DFT results

Compound & Case & Method & Remark & Result \\
\hline
near-interfacial V_O defect with one Cl atom added, a-SiO$_{2}$ on a-InGaZnO$_{4}$, model #2 & 0.5 Å into the amorphous InGaZnO4 from interface 1 & HISS & one site in one model; includes a wider rearrangement of the stack; not checked against measurements & detachment energy of chlorine as a free atom, with the charge state staying at +1 4.33 eV; energy released on binding a free Cl atom, with the Fermi level at the conduction-band minimum of amorphous InGaZnO$_{4}$ 3.87 eV \\
As dangling bond (backed by one As, one Ga and one In) with added Cl near the interface of Al2O3 on As-terminated In0.5Ga0.5As(001) & 0.9 Å into the In0.5Ga0.5As from interface 1, the upper As-terminated (001) face of In0.5Ga0.5As against Al2O3 & DFT-r2SCAN & one site in one model; the carrier is trapped on other atoms nearby; the site was built around H, so may be tight; a lower structure may be missing; a nearby site is lower; a lower state of another sort isn't counted; not checked against measurements & detachment energy of chlorine as a free atom, with the charge state staying at 0 2.77 eV \\